Q: What does ωB97M-V/SMD//B3LYP-D4 give for Si–O bond cleavage in Si(OSiH3)F2-OSiH3 (a cluster model of SiO2) by H3PO4 together with H3O⁺ in aqueous solution (associative mechanism, 3 additional explicit waters, preformed etchant complex at 1 mol/L) (remark: this method missed its lab check)?
A: The electronic energy of TS1 (Si–O bond formation) relative to the isolated reactants is -23.8 kJ/mol, the Eel(INT1, adduct) − Eel(separated reactants) is -31.6 kJ/mol, the second-step (H transfer) transition-state electronic energy relative to the reactants at infinite separation is -11.6 kJ/mol, the INT2 (adduct) electronic energy relative to infinitely separated reactants is -19.5 kJ/mol and the electronic energy ΔE of the third reaction intermediate (adduct) measured from the separated reactants is -16.9 kJ/mol.

Q: What does r2SCAN+rVV10 give for polar orthorhombic (Pca21) HfO2 with La on 12.5% of the cation sites, Si on 6.25% of the cation sites and compensating vacancies on 3.12% of the O sites (stress-free, one quasi-random Hf26La4Si2O62 cell)?
A: The mean La charge state from Bader partitioning, positive for electron loss is 2.16 e, the mean Hf charge state from Bader partitioning, positive for electron loss is 2.72 e, the mean Si charge state from Bader partitioning, positive for electron loss is 3.30 e and the mean O charge state from Bader partitioning, positive for electron loss is -1.39 e.

Task: estimate the HSE06 result for O-site vacancy in 2:1 In:Zn amorphous oxide (cation atomic ratio) (remark: a learned potential made the glass; not checked against measurements; the RPA puts such levels lower in energy; some of its traps are shallow in r2SCAN, and may ionise in a larger cell; leaves out sites that trap nothing; at some sites another trap is over 1 eV lower).
Answer: σ of ε(+2/0) over sites 0.30 eV and standard deviation over sites of the transition level ε(+2/0), including any exothermic hop at each charge 0.28 eV

Q: What does r2SCAN give for a Zn atom (bonded to 4 O; 4.00 Å from the defect) at an O vacancy holding two H (charge 0; as two H on metals; the missing O was bonded to 1 Ga and 3 Zn; nearest metals Zn at 2.0 Å, Ga at 2.2 Å, Zn at 2.3 Å, Zn at 2.3 Å and Ga at 3.3 Å) in amorphous GaZnO_x (Ga/Zn = 1/2) (remark: not checked against measurements; a learned potential made the glass; with the core hole its sign may differ)?
A: The initial-state ΔBE(Zn 1s) vs. the Zn mean in the defect-free film is 0.14 eV and the initial-state Zn 1s core-level binding energy shift relative to the same atom in the defect-free structure is 0.10 eV.

Q: What does PBEsol on HSE06 geometries give for B on Si's site next to Ge on Si's site in β-Si3N4 (P63/m) (charge 0, spin 1/2, about Cs symmetry)?
A: The total spin-up minus spin-down population of the B atoms is -0.01 electrons, the total spin-up minus spin-down population of the Ge atoms is 0.00 electrons, the total spin-up minus spin-down population of the N atoms is 1.00 electrons and the total spin-up minus spin-down population of the Si atoms is 0.01 electrons.

Q: What does r2SCAN give for an In atom (bonded to 6 O; 3.67 Å from the defect) at interstitial H (charge +1; as a hydroxyl; nearest metals Ga at 2.4 Å, In at 2.6 Å, Ga at 2.7 Å, Ga at 2.9 Å and Ga at 3.0 Å) in amorphous InGaO_x (In/Ga = 1/5) (remark: such values missed their lab check, which had only other elements; a learned potential made the glass)?
A: The C_Q(¹¹⁵In) is 248 MHz and the η (EFG) is 0.82.

Task: estimate the LAK on r2SCAN geometries result for a Ga atom (bonded to 4 O; 3.85 Å from the defect) at an O vacancy (charge 0; the missing O was bonded to 4 Ga; nearest metals Ga at 2.0 Å, Ga at 2.1 Å, Ga at 2.3 Å, Ga at 2.3 Å and Ga at 3.1 Å) in amorphous Ga2O3 (remark: such values missed their lab check; a learned potential made the glass).
Answer: C_Q(⁷¹Ga) 18.9 MHz

Q: What does HSE06 on r2SCAN geometries give for decohesion between adjacent (210) planes in strontium oxide (SrO) (Fm-3m) (cleavage across an interplanar gap of 1.15 Å, exposing Sr and O atoms on each side) (remark: not checked against measurements; may depend on the slab's thickness)?
A: The ideal work of separation to form two surfaces relaxed with (1×1) periodicity is 1.797 J/m^2.

Task: estimate the r2SCAN+rVV10 result for HBr on fluorinated h-La2O3(0001) (15.0 F/nm²) (coverage 0.83 per nm², reacted: split into Br (on La) and H (on F), 1 Br-H bond opened) (remark: not checked against measurements; one of several forms of this termination; the surface is metastable, as it has a lower form; other products may be lower).
Answer: adsorption energy with surface reaction, referenced to the gas-phase molecule (exothermic negative) -0.62 eV

Q: What does PBE0-D3(BJ)//ωB97X-D3(BJ) give for RhCl3 + CH3CH2I → Rh(C2H5)Cl3I (gas phase, oxidative addition) (remark: the same calculation in ωB97M-V missed its lab check on activation energies; a ground state's spin is unsure; backside and radical paths weren't searched)?
A: The ΔH‡(298 K) relative to separated reactants on the singlet surface is 10.1 kJ/mol.

Q: What does HSE06 give for an O vacancy with 2 H atoms added near the interface between orthorhombic Hf0.5Zr0.5O2(100) and amorphous SiO2 (5.7 angstroms inside the SiO2 (amorphous) from interface 1) (remark: one site in one model; includes a wider rearrangement of the stack; not checked against measurements)?
A: The passivation energy E_pass (H2-molecule reference, negative = exothermic) at midgap Fermi level of orthorhombic Hf0.5Zr0.5O2 is -1.97 eV.

Q: What does G0W0@ωB97X-D3(BJ)//ωB97X-D3(BJ) give for gaseous NbCl2 (name: niobium dichloride) (remark: not checked against measurements)?
A: The ionization energy of occupied level 1, counted from the highest, degenerate levels grouped is 8.5 eV, the ionization energy of occupied level 2, counted from the highest, degenerate levels grouped is 8.8 eV, the ionization energy of occupied level 3, counted from the highest, degenerate levels grouped is 12.0 eV, the ionization energy of occupied level 4, counted from the highest, degenerate levels grouped is 12.2 eV, the ionization energy of occupied level 5, counted from the highest, degenerate levels grouped is 12.5 eV and the ionization energy of occupied level 6, counted from the highest, degenerate levels grouped is 13.9 eV.